DFT results

Calculations on the point defect Br_S (site 2 of 3) in PdNb2S6 [C2/m] (1 out of 18) with PET-OMat-S (machine-learned potential) (remark: doubtful: it includes the strain energy of another functional's geometry) yield a substitution energy E_sub of 0.0 eV.
Calculations on Te substituting for Cl in Cs2AgInCl6 [I4/mmm] (1 in 18) with r2SCAN+D4 yield a substitution energy E_sub of 3.4 eV.
Calculations on the point defect Ag_Mg in Mg2Ni3As [P6_3/mmc] (1 out of 12) with r2SCAN+SOC (remark: doubtful: it includes the strain energy of another functional's geometry) yield a substitution energy E_sub of 1.0 eV.
With optPBE-vdW, we obtain for Se substituting for Te (site 5 of 5) in HfTi4Te10 [P-3m1] (1 in 30) (remark: doubtful: it includes the strain energy of another functional's geometry) a substitution energy E_sub of -0.6 eV.
Calculations on the point defect Ag_Mg (site 1 of 2) in Mg3MoN4 [Pmn2_1] (1 out of 12) with r²SCAN yield a substitution energy E_sub of 4.9 eV.
With WC, we obtain for the point defect Hg_Cd in Cu2CdO4 [I4_1/a] (1 out of 4) (remark: doubtful: it includes the strain energy of another functional's geometry) a substitution energy E_sub of 1.4 eV.
With PBEsol, we obtain for Pd substituting for Ag in Cs4Au3Ag [Pmm2] (1 in 4) (remark: doubtful: this method may have relaxed the cell to another structure than the given one) a substitution energy E_sub of 0.4 eV.
Calculations on the point defect Ge_Al in In2GaAlAs4 [R3m] (1 out of 4) with r²SCAN yield a substitution energy E_sub of 1.7 eV.
Calculations on the point defect Li_Pd in Sc2RhPd [P4/mmm] (1 out of 8) with PBEsol yield a substitution energy E_sub of 1.7 eV.
With PET-MAD-S 1.6 (machine-learned potential), we obtain for Al substituting for Zn (next to 3 S and 1 Te) in Cd2Zn2S3Te [Pm] (1 in 8) a substitution energy E_sub of 0.1 eV.
Calculations on the point defect Ta_W in WMn2Si [Fm-3m] (1 out of 8) with BEEF-vdW (remark: doubtful: it includes the strain energy of another functional's geometry) yield a substitution energy E_sub of -0.5 eV.
With SevenNet-0 (machine-learned potential), we obtain for vanadium incorporated on the Ti sublattice in MAX-phase Ti2GaC (1 out of 16) a substitution energy E_sub of 0.6 eV.
Calculations on the point defect Si_P (site 2 of 2) in Al3P2As [P2_1] (1 out of 16) with PBEsol yield a substitution energy E_sub of 2.5 eV.
Calculations on W substituting for Nb (site 4 of 4) in ZrTaNb4N6 [P3m1] (1 in 16) with PET-OMAD-S (machine-learned potential) yield a substitution energy E_sub of 2.2 eV.
Calculations on Ir substituting for Ru in SrRu2P2 [I4/mmm] (1 in 10) with r2SCAN+rVV10 yield a substitution energy E_sub of 0.1 eV.
Calculations on Ir substituting for Pt in Pt2PdAl [P4/mbm] (1 in 16) with PBEsol yield a substitution energy E_sub of 0.6 eV.
Calculations on the point defect Ge_Ga (site 1 of 6) in InGa6P3As4 [R3m] (1 out of 18) with r²SCAN yield a substitution energy E_sub of 1.8 eV.
Calculations on the point defect Au_Ag in CuAl2-type AgIn2 (1 out of 8) with r2SCAN+D3(BJ) yield a substitution energy E_sub of -0.5 eV.
Calculations on the point defect Ta_Ba in trigonal barium disilicide [P-3m1] (1 out of 9) with r²SCAN yield a substitution energy E_sub of 3.2 eV.
With LDA, we obtain for the point defect Bi_As in ScAsS3 [Pnma] (1 out of 8) (remark: doubtful: it includes the strain energy of another functional's geometry) a substitution energy E_sub of -0.5 eV.
With PBEsol, we obtain for the point defect Mg_Ca in calcium tellurate [P2/c] (1 out of 8) a substitution energy E_sub of 1.4 eV.
Calculations on the point defect Au_Co in NpCo2 [Fd-3m] (1 out of 16) with MACE-MPA-0 (machine-learned potential) yield a substitution energy E_sub of 0.4 eV.
Calculations on the point defect Pt_Al in CsCl-type IrAl (1 out of 16) with AM05 (remark: doubtful: it includes the strain energy of another functional's geometry) yield a substitution energy E_sub of 2.8 eV.
Calculations on the point defect P_C (next to 3 Hf and 3 Ti) in TiHf2C2N [P3m1] (1 out of 8) with PBEsol yield a substitution energy E_sub of 0.8 eV.
Calculations on Hf substituting for Ta in TiTaMo2 [P4/mmm] (1 in 8) with PBEsol yield a substitution energy E_sub of 0.6 eV.
With optB88-vdW, we obtain for the point defect La_Hf in Hf4Co7Ge6 [Im-3m] (1 out of 8) (remark: doubtful: it includes the strain energy of another functional's geometry) a substitution energy E_sub of 1.2 eV.
With PET-OMat-S (machine-learned potential), we obtain for the point defect C_Se in rocksalt magnesium selenide [Fm-3m] (1 out of 27) a substitution energy E_sub of 5.4 eV.
Calculations on the point defect Sn_Al (next to 4 Al and 8 Pt) in Pt4CuAl3 [C2/m] (1 out of 12) with r²SCAN yield a substitution energy E_sub of 2.6 eV.
With optB88-vdW, we obtain for W substituting for Sc (15-fold site) in Sc5Si3 [P63/mcm] (1 in 30) (remark: doubtful: it includes the strain energy of another functional's geometry) a substitution energy E_sub of 1.9 eV.
Calculations on the point defect Al_Fe in Fe2Si3 [P-3m1] (1 out of 18) with PBEsol yield a substitution energy E_sub of 1.4 eV.
Calculations on the point defect Pt_Rh (site 2 of 3) in La2Rh4AgAs3 [C222] (1 out of 12) with optB88-vdW (remark: doubtful: it includes the strain energy of another functional's geometry) yield a substitution energy E_sub of 0.4 eV.
With PBEsol, we obtain for the point defect Si_C (next to 3 Ti and 3 Zr) in Zr2Ti2VC5 [R-3m] (1 out of 20) a substitution energy E_sub of 2.8 eV.